{"compound": "SnZnSSe", "system": "sheet", "method": "DFT (PBE)", "remark": "doubtful", "electron affinity [eV]": 4.53}
{"compound": "HfZrSnSe6", "system": "freestanding sheet", "method": "HSE06 hybrid DFT", "electron affinity [eV]": 5.61}
{"compound": "GaSe", "system": "freestanding sheet, both in-plane lattice constants changed by +0.75%", "method": "r2SCAN meta-GGA", "electron affinity [eV]": 3.73}
{"compound": "WMoTe4", "system": "sheet", "method": "rev-vdW-DF2", "electron affinity [eV]": 3.87}